Ba5LiNb4O15 in R-3m, F at the O position (site 1 of 3), 1 out of 15 by DFT (r2SCAN) => substitution energy 0.4 eV
NSi3Zr5 in P6_3/mcm, Ge at the Si position, 1 out of 12 by DFT (r2SCAN) => substitution energy 0.0 eV
GeNi5Si in P4/mmm, Ga at the Ge position, 1 out of 4 by DFT (PBEsol) => substitution energy 0.1 eV
braggite PdPt3S4, P at the S position, 1 out of 16 by r²SCAN+rVV10 => substitution energy 0.7 eV
NiP2 in Pnnm, Pt at the Ni position, 1 out of 8 by hybrid DFT (HSE06) => substitution energy -0.8 eV
Ag2Al7La2Sr in C2/m, Cd at the Ag position, 1 out of 6 by DFT (r2SCAN) => substitution energy 0.2 eV
Sc3PtAu2In3 in P31m, Ni substituting for Au, 1 in 6 by MACE-MPA-0 (machine-learned potential) => substitution energy 0.7 eV
rutile-type F2Ni, In at the Ni position, 1 out of 8 by r²SCAN+rVV10 => substitution energy 0.7 eV
Ag2Cu in C2/m, Pd at the Ag position (site 3 of 3), 1 out of 24 by hybrid DFT (HSE06) => substitution energy -0.4 eV
Hf3Co2Zn3 in P31m, Fe substituting for Co, 1 in 6 by optB88-vdW (remark: doubtful: it includes the strain energy of another functional's geometry) => substitution energy 0.5 eV
BaNb4O6 in P4/mmm, Ag substituting for Nb (5-fold site), 1 in 16 by r²SCAN+SOC => substitution energy 4.0 eV
cation-ordered rock salt Li3NbO4, Sr at the Nb position, 1 out of 4 by optPBE-vdW => substitution energy 9.3 eV
CrH5Rb2 in P4/mmm, Ni at the Cr position, 1 out of 4 by rev-vdW-DF2 (remark: not the ground state; doubtful: it includes the strain energy of another functional's geometry) => substitution energy -0.5 eV
ScPd6Sb in P4/mmm, As substituting for Sb, 1 in 4 by hybrid DFT (HSE06) => substitution energy 1.1 eV
Mg2YAg in Cmcm, Hf substituting for Y, 1 in 8 by SG4 (remark: doubtful: it includes the strain energy of another functional's geometry) => substitution energy 1.5 eV
Ga3Al4N7 in Cm, Fe substituting for Ga (site 3 of 3), 1 in 6 by r²SCAN+rVV10 => substitution energy 1.7 eV